First-principles data

Within G0W0@r2SCAN, before the exciton, Sc2GeSe4 [Fd-3m, cubic] is found to have a calculated band gap by G0W0, before the exciton of 1.38 eV.